First-principles data

## InGaZnO$_{4}$ in a low-density amorphous state at 4.75 g/cm³, H atom (neighbours Ga at 1.57 Å (which has 3 O), In at 2.17 Å (5 O); nearest O at 2.54 and 2.72 Å) at an O vacancy with one H 3.6 Å away (charge 0; as H on metal; the missing O was bonded to 1 In, 2 Ga and 1 Zn; the metals nearest to the vacant site are Ga at 1.8 Å, Zn at 2.7 Å, Ga at 3.0 Å, Ga at 3.4 Å and Ga at 3.7 Å)
r2SCAN results
remark: not checked against measurements; a learned potential made the glass; this form is never the stable one in HSE06
¹H isotropic hyperfine coupling constant: 9.9 MHz
¹H HFCC (smallest-magnitude principal component): 8.6 MHz
A$_{mid}$(¹H) (hyperfine principal value of intermediate magnitude): 9.0 MHz
principal hyperfine parameter A$_{ii}$ of ¹H (largest in magnitude): 12.2 MHz